DFT results

Compound & Space group & Theory & Result \\
\hline
Ta$_5$B$_6$ & Cmmm, no. 65 & r²SCAN & mean Bader charge (Ta) 1.23 e; mean Bader charge (B) -1.03 e \\
Mn$_2$FeCo$_2$IrAl$_2$ & P$\bar{4}$m2, no. 115 & r²SCAN & mean Bader charge (Mn) 0.56 e; mean Bader charge (Fe) -1.06 e; mean Bader charge (Co) -0.69 e; mean Bader charge (Ir) -2.46 e; mean Bader charge (Al) 1.89 e \\
LaBi$_2$Sb & P4/mmm, no. 123 & r²SCAN+rVV10 & mean Bader charge (La) 1.47 e; mean Bader charge (Bi) -0.37 e; mean Bader charge (Sb) -0.73 e \\
plumboselite (Pb$_3$O$_2$(SeO$_3$)) & - & r²SCAN+rVV10 & mean Bader charge (Pb) 1.32 e; mean Bader charge (Se) 1.98 e; mean Bader charge (O) -1.19 e \\